amorphous 1:2:1 indium-gallium-zinc oxide, O atom (bonded to 1 In, 1 Ga and 1 Zn at 1.79 to 2.11 Å), defect-free, quenched sample 1 / HSE06 on r²SCAN geometries (remark: such values missed their lab check; a learned potential made the glass) / C_Q (e²qQ/h) of ¹⁷O: 6.25 MHz
benzaldehyde adsorbed on amorphous SiO2 with 2.1 OSiMe3 and 2.1 OH per nm², coverage 0.69 per nm², reacted: C8H9O (with CH3 from the surface, on Si) / r²SCAN+rVV10 (remark: not checked against measurements; one small patch, and a learned potential made the glass; the surface is metastable, as it has a lower form; other products may be lower) / reactive adsorption energy from the gas (negative if exothermic): -1.85 eV
gaseous AsCl2(OEt)⁺, doublet, cation of: dichloro(ethoxy)arsine / ωB97X-D3(BJ) (remark: the ion is at best metastable) / vibrational zero-point energy: 2.014 eV
the Σ9 (7 7 10)/(-1 -1 14)[1-10] asymmetric tilt grain boundary in bcc Ta / GGA-PBEsol (remark: not checked against measurements; the work of separation may be too high; may not be converged; may depend on the cell's size) / work of separation (W_sep): 4.57 J/m^2
cubic Al3Sc (scandium trialuminide) (Pm-3m) / r²SCAN + defect scattering theory (remark: not checked against measurements; this defect holds the excess only below a site fraction of about 1e-08 at 400 °C) / ρ0 per at.% excess Sc (dilute limit, Al vacancies): 44.8 uOhm cm
N_O defect in a-In-Zn-O (In/Zn = 2/1), charge +1, as N bonded to an O, with O bonded to Zn at 1.99 Å, Zn at 2.03 Å, Zn at 2.05 Å, and N bonded to Zn at 1.94 Å, Zn at 2.05 Å, In at 2.10 Å / r²SCAN (remark: a learned potential made the glass; in a larger cell the conduction band may take its electrons) / d(O–N): 1.561 Å / harmonic wavenumber of the highest localised defect vibration (host immobilised): 723 cm-1 / Bader charge q_Bader of that O: -0.91 e / Bader charge q_Bader of that N: -0.88 e
reaction SiN(C(CH3)(NCH(CH3)2))(CH(CH3)2)* → iPr-amd* + Si* on Co/Si-terminated CoSi(100), iPr-amd: N,N'-diisopropylacetamidinate / harmonic transition-state theory on RPBE//rev-vdW-DF2 (remark: no saddle, as the path falls straight to the products) / base-10 logarithm of the forward reaction rate constant in s⁻¹ at 200 °C: 6.9 / base-10 logarithm of the forward reaction rate constant in s⁻¹ at 300 °C: 7.8 / base-10 logarithm of the forward reaction rate constant in s⁻¹ at 400 °C: 8.4 / base-10 logarithm of the per-site reverse rate constant in s⁻¹ at 300 °C and unit coverages: 4.7
Si0.5Ge0.5(100) surface with OH on the Si atom and H on the Ge atom of every dimer, on alternating sides of the dimer row, etch step (*Ge)2(*GeH)Si(OH) + HF(g) + H2O(g) → (*Ge)2(*GeH)SiF + H2O(g) + H2O(g) (HF replacing OH, with H2O as the proton's relay), at the Si that starts bonded to O at 1.66, Ge at 2.39, Ge at 2.39 and Ge at 2.46 Å, whose 1.66 Å bond breaks, 1.22 nm² cell / r²SCAN+rVV10 (remark: one random arrangement of the alloy) / new Si-F bond length in the product: 1.61 Å
the gas-phase reaction TeH(NiPr2) → TeH(NHiPr) + propene / CCSD(T)//PBE0-D3(BJ) (remark: not checked against measurements) / molar enthalpy of reaction, Δ_rH_m, at 298 K: 64.9 kJ mol⁻¹
amorphous InGaZnO4 generated with a cooling rate of 3 K/ps, O atom (bonded to 4 In; 3.68 Å from the defect) at interstitial H (charge -1; as H on metal; nearest metals Zn at 1.6 Å, Zn at 1.7 Å, Ga at 2.7 Å, In at 2.9 Å and In at 3.3 Å) / r²SCAN (remark: not checked against measurements; a learned potential made the glass; usually not the lowest form at this charge; without the cell's charged background, about 0.2 eV higher per unit of positive charge; with the core hole its sign may differ) / ΔEB(O 1s, initial state) with respect to the pristine-film O average: -0.04 eV / initial-state O 1s core-level binding energy shift relative to the same atom in the defect-free structure: -0.06 eV
gaseous HfF2(OH), name: difluoro(hydroxo)hafnium / r²SCAN-D4//ωB97X-D3(BJ) (remark: not checked against measurements) / vertical ionization energy: 7.87 eV / adiabatic ionization potential: 7.46 eV / electron affinity (vertical): 0.70 eV / EA_adiab: 0.77 eV / VDE (anion): 1.07 eV
amorphous HfO2 with 6.7 OH per nm², reaction O-H* + WF6 → O-WF5* + HF, 1.19 nm² cell, gas at 10 Pa / transition-state theory on ωB97M-V//r²SCAN+rVV10 (remark: r2SCAN+rVV10 missed its lab check on sticking probabilities; a higher saddle may lie on the way; a lower path may exist; includes a rearrangement of the surface; one patch of a glass that a learned potential made) / activation energy for reaction out of the adsorbed state from the Arrhenius equation at 250 °C: 1.21 eV / log10 of the surface reaction rate constant relative to the adsorbed state, k in s⁻¹, T = 250 °C: 1.2
CH3NCH2* → CH2NCH2* + H* on Ir(111) / harmonic transition-state theory on r²SCAN+rVV10//rev-vdW-DF2 (remark: the same calculation in rev-vdW-DF2 missed its lab check on barriers) / base-10 logarithm of the forward reaction rate constant in s⁻¹ at 200 °C: 5.1 / base-10 logarithm of the forward reaction rate constant in s⁻¹ at 300 °C: 6.5 / base-10 logarithm of the forward reaction rate constant in s⁻¹ at 400 °C: 7.5 / base-10 logarithm of the per-site reverse rate constant in s⁻¹ at 300 °C and unit coverages: 5.8 / log10 of the reactive uptake coefficient per gas-surface collision at T = 300 °C: 0.0
C49 HfSi2(001) with a flat, clean surface, primitive surface cell / LAK + Boltzmann transport (remark: the same calculation in r2SCAN missed its lab check on pure metals) / drift-momentum loss fraction 1 − p on electron scattering (specular = 0): 0.333 / resistivity increase due to surface scattering times film thickness, per surface, for thick films, averaged over the direction of current flow: 22.07 μΩ cm nm / (ρ − ρ_bulk)·d per surface of a thick film, current parallel to [100]: 22.60 μΩ cm nm / (ρ − ρ_bulk)·d per surface of a thick film, current parallel to [010]: 21.57 μΩ cm nm / 1 - p, unrelaxed (0 for a specular surface): 0.319 / thickness-normalized surface resistivity contribution, Δρ·t per surface, thick film, hypothetical perfectly diffuse surface: 66.33 μΩ cm nm
gaseous Si(GeH3)F3, name: trifluoro(germyl)silane / binary-encounter-Bethe (BEB) theory on Hartree-Fock orbitals with an ωB97M-V threshold (remark: not checked against measurements) / σ_max (total electron-impact ionization): 8.76 Å² / position of the maximum in the electron ionisation cross-section: 88 eV
alpha-alumina (R-3c), vacancy–F defect pair (VAl–FO), charge -1, spin 1/2, about C1 symmetry / PBEsol on HSE06 geometries / total spin-up minus spin-down population of the Al atoms: 0.00 electrons / total spin-up minus spin-down population of the F atoms: 0.00 electrons / total spin-up minus spin-down population of the O atoms: 1.00 electrons